RuCo4NiCu2 [No. 71] by DFT (PBEsol) (remark: doubtful: the cell and its end members may not have kept one structure) -> mixing energy relative to RuNi5Cu2 and RuCo5Cu2 in the Immm structure 5.761 meV atom⁻¹
RuCo3Ni2Cu2 [No. 2] by vdW-DF2 (remark: doubtful: it includes the strain energy of another functional's geometry) -> mixing energy relative to RuNi5Cu2 and RuCo5Cu2 in the Immm structure 7.999 meV atom⁻¹